## Mg9CdAu6 (P-6), close pair
HSE12s results
remark: doubtful: it includes the strain energy of another functional's geometry
interaction energy of the pair (negative for attraction): 0.074 eV

## (100)-oriented W₂P₃ surface (C2/m), thickness t = 10.4 Å
HSE results
density of states within about 0.2 eV of the Fermi level: 0.269 states/eV per atom